First-principles data

DFT-HSE06 run on TiVPd₄ (C2/m) (remark: doubtful: it includes the strain energy of another functional's geometry) finished: ΔH_mix relative to VPd₂ (Immm) and TiPd₂ (Immm) = 28.67 meV atom⁻¹